Calculations on AsLuP3Te4Y7 (C2, no. 5) (intermediate pair) with DFT (r2SCAN) yield a shortest Lu–Lu distance of 4.736 Å.

With DFT (PBEsol), we obtain for mitrofanovite Pt3Te4 (R-3m) a density of electronic states g(E) within roughly 0.4 eV on either side of the Fermi level of 0.335 states/eV per atom.

With r2SCAN+SOC, we obtain for Ge substituting for Si (5-fold site) in SrNiSi3 (I4mm) (1 in 27) a density of electronic states g(E) within roughly 0.4 eV on either side of the Fermi level of 0.308 states/eV per atom.

With GAM, we obtain for the S(Se) defect in GaSeZr (P4/nmm, no. 129) (1 in every 8 substituted) a density of electronic states g(E) within roughly 0.4 eV on either side of the Fermi level of 0.496 states/eV per atom.

Calculations on the Fe(Sb) defect (site 2 of 3) in SbTe (P-3m1, no. 164) (1 in every 24 substituted) with r2SCAN+rVV10 (remark: doubtful: the moment doesn't fit the electron count, so bands are partly filled on this k-mesh) yield a total magnetic moment per cell of 3.741 Bohr magnetons and a largest local magnetic moment (spin contribution) of 3.407 Bohr magnetons.

Calculations on the Fe(Ni) defect (site 3 of 4) in Ni4Pt3 (R3m, no. 160) (6.25% Fe doping) with DFT (r2SCAN) yield a density of electronic states g(E) within roughly 0.4 eV on either side of the Fermi level of 0.865 states/eV per atom, a spin polarization around the Fermi energy of -58.21 %, a total magnetic moment per cell of 18.27 Bohr magnetons and a largest local magnetic moment (spin contribution) of 3.197 Bohr magnetons.

Calculations on a (101) slab of Ag3Cu7 (P4/mmm, no. 123) (5.6-Å-thick slab) with vdW-DF2 (remark: doubtful: it includes the strain energy of another functional's geometry) yield a specific surface energy of 0.74 J/m2.

With HISS, we obtain for the (110) surface of Ti3Mo2Pt (P4/mmm) (6.7 Å film) a work function Φ of 4.43 eV.

Calculations on a neutral P-on-Zr antisite (site 3 of 3) in Zr5P2Se4 (C2/m) (33-atom cell, from the pure elements) with PET-OMat-S (machine-learned potential) (remark: doubtful: it includes the strain energy of another functional's geometry) yield an energy of formation of 3.74 eV.

With DFT (PBEsol), we obtain for a (001) slab of Cl3TlZn (C2/m, no. 12) (4.9-Å-thick slab) a valence band maximum below the vacuum level of 7.01 eV.

Calculations on a 2D slab of AlGaS3 (Cmc21, no. 36) (1 layer thick) with r2SCAN+D3(BJ) yield a hole eff. mass (directional harmonic avg.) of 2.984 m₀.

Calculations on the Ni(Cu) defect in CuPSe (Pnma, no. 62) (1 in every 8 substituted) with DFT (PBEsol) yield a substitutional energy of 0.01 eV.